Computed values

According to PBE+D3(BJ), a two-dimensional (2D) nanosheet of TiSSe in P63mc, no. 186 (3 layers) (remark: doubtful) has a work function of 5.38 eV.